Simulation summary

Formula & Space group & Functional & Magnetic moment [μB per atom] \\
\hline
CrRhNi$_{2}$ & No. 22 & LAK & 0.28 \\